Calculated properties

We ran DFT (r2SCAN) on Sn on In's site in InGaZnO4 in P2/m (Ga and Zn ordered in rows, charge +1, on the In site with 6 O at 2.17 to 2.23 Å) (remark: such values missed their lab check, which had only other elements) and found that its initial-state In 3d binding-energy shift from the perfect crystal (mean over 6 atoms 3.3 Å from the defect's centre) is 0.43 eV and its initial-state Zn 2p binding-energy shift from the perfect crystal (one atom 3.6 Å from the defect's centre) is 0.31 eV.
We ran CCSD(T)//ωB97X-D3(BJ) on the gas-phase DEA channel Si(OH)4 + e⁻ → Si(OH)3⁻ + OH (remark: not checked against measurements) and found that its thermochemical threshold energy at 0 K is 4.57 eV.